Simulation summary

* C4NbZr3 in C2/m: r²SCAN bulk modulus 251 GPa
* ordered HgSe0.5S0.5 in P-4m2: r²SCAN bulk modulus 51 GPa